DFT results

Task: estimate the PBEsol result for ordered Hf<sub>0.5</sub>Zr<sub>0.5</sub>SnSe<sub>4</sub> (space group No. 12) (remark: doubtful: it includes the strain energy of another functional's geometry).
Answer: alloy formation enthalpy from the Imma parent compounds ZrSnSe<sub>4</sub> and HfSnSe<sub>4</sub> 0.087 meV atom⁻¹